Computed values

Calculations on the complex formed by Ba on the Hf site and Ba on the Hf site in monoclinic hafnium(IV) oxide (charge 0, on the O site with 3 Hf at 2.04 to 2.14 Å, atom: Ba with 10 O at 2.34 to 3.25 Å, part of the defect) with r2SCAN ΔSCF (remark: such values missed their lab check, which had only other elements) yield a core-level Ba 3d binding-energy shift (relative to Ba on Hf's site at charge -2) of 2.05 eV, an initial-state part of the Ba 3d shift (relative to Ba on Hf's site at charge -2) of 2.11 eV and a final-state (screening) part of the Ba 3d shift (relative to Ba on Hf's site at charge -2) of -0.06 eV.